AsBaRu [P4/nmm], constrained to the BaRuP lattice by WC -> calculated band gap 0.00 eV
TiFe4Au [F-43m] by EAM (force field) -> bulk modulus K 191 GPa
InLaNSc2 [P4/mmm] by BEEF-vdW -> average DOS within approximately ±0.2 eV of the Fermi level 0.589 states/eV per atom
c-BN by B3LYP -> calculated band gap 6.54 eV [lab value: band gap 6.4 eV (cubic)]
CuPt2Sc [I4/mmm] by r2SCAN (remark: without LO-TO splitting) -> highest Γ-point phonon frequency 247 cm^-1
Gd3ScO [Pm-3m], +2.4% biaxial strain in the (001) plane, other dimensions held by r2SCAN (remark: not the ground state; without LO-TO splitting) -> highest Γ-point phonon frequency 247 cm^-1
AgCuMnSiTe4 [I-4] by HSEsol -> maximum local spin moment 4.615 Bohr magnetons
AgAlInMg [Cm] by MACE-MPA-0 (machine-learned potential) -> bulk modulus K 51 GPa
K2BaMo2O8 [R-3m], +1% uniaxial strain along [1-100] by MACE-MPA-0+D3(BJ) (machine-learned potential) -> strain energy 0.168 meV per atom, longitudinal stress in uniaxial tension (+) or compression (−) 0.303 GPa
beta-Ga2Se3, +0.8% equibiaxial strain in (001) by r2SCAN (remark: without LO-TO splitting) -> highest Γ-point phonon frequency 282 cm^-1
Ti2Ir2BiSb [P-4m2] by HSE06 -> E_form -0.85 eV per atom
CaZnGa2Al [I-4m2], -1.5% biaxial strain in the (001) plane by HSE06 -> lowest Γ-point phonon frequency excluding acoustic modes (imaginary reported as negative) 96.81 cm^-1
AgAlSc [P-6m2] by MACE-MPA-0 (machine-learned potential) -> E_form -0.38 eV per atom
AsBCa3O3 [P63/mmc] by MACE-MPA-0+D3(BJ) (machine-learned potential) -> cell volume per atom 16.2 Å^3/atom
AgBiBr5ClFr2 [I4mm] by r2SCAN+D3(BJ)-ATM -> ⟨ε∞⟩ 4.475, orientationally averaged refractive index in the long-wavelength limit 2.115
SnTi [P63/mmc] by PET-OMat-S (machine-learned potential) -> lowest Γ-point phonon frequency excluding acoustic modes (imaginary reported as negative) 121.1 cm^-1
Cu4MgS3Te2 [R3m] by mTASK -> average DOS within approximately ±0.2 eV of the Fermi level 0.702 states/eV per atom
Cd2Mg2STe3 [Pmm2] by rVV10+SOC -> cell volume per atom 32.3 Å^3/atom
MnCr2Se4 [P-1] by HSE06 (remark: doubtful) -> calculated band gap 1.47 eV
Ag5Sn [R32], +2.4% equibiaxial strain in (10-10) by r2SCAN -> average DOS within approximately ±0.2 eV of the Fermi level 0.258 states/eV per atom, strain energy 7.714 meV per atom, mean biaxial stress (tension positive) 2.809 GPa
AgIn4LaS8 [R3m] by PET-OMAD-S (machine-learned potential) -> E_form -0.75 eV per atom
Cu2TaTi [P-6m2] by r2SCAN+SOC -> average DOS within approximately ±0.2 eV of the Fermi level 0.988 states/eV per atom
AlAuHf [F-43m] by r2SCAN -> bulk modulus K 137 GPa
LaSnZn [P4/nmm] by r2SCAN-L -> average DOS within approximately ±0.2 eV of the Fermi level 0.566 states/eV per atom
SiSn [P-6m2], at p = 3 GPa by PBEsol (remark: without LO-TO splitting) -> highest Γ-point phonon frequency 460 cm^-1
I6NbO2Ta [Cm] by PBEsol -> calculated band gap 0.68 eV
LaPtSb [I41md] by r2SCAN -> average DOS within approximately ±0.2 eV of the Fermi level 0.480 states/eV per atom, direction-averaged Drude plasma frequency 2.386 eV, basal-plane Drude plasma energy ħω_p 2.655 eV, free-carrier plasma energy in the c direction 1.728 eV, ⟨ρλ⟩ (orientational average) 31.95 10⁻¹⁶ Ω m², ρ0λ within the basal plane 25.52 10⁻¹⁶ Ω m²
KMg4P3 [R-3m] by HSE06 -> E_form -0.74 eV per atom
CdO2Zn [P-4m2], constrained to the MgZnO2 lattice by PBEsol -> average nearest-neighbor distance 1.929 Å, mean Cd-site bond distance (CN = 4) 2.082 Å
MoSi4TiW2 [Pm] by r2SCAN -> electron-phonon resistivity at 300 K 75.5 μΩ cm
Hf2Si6Ti [C222] by PBEsol -> average DOS within approximately ±0.2 eV of the Fermi level 0.390 states/eV per atom, Hill-averaged shear modulus GH 110.7 GPa, Hill-averaged Young's modulus 266.4 GPa, isotropic Poisson ratio (VRH) 0.203, polycrystalline longitudinal sound velocity 6.524 km s⁻¹, S-wave velocity of the polycrystalline material 3.983 km s⁻¹
Pb3CdSe2Te2 [R3m] by GW (G0W0@r2SCAN) -> calculated band gap 0.91 eV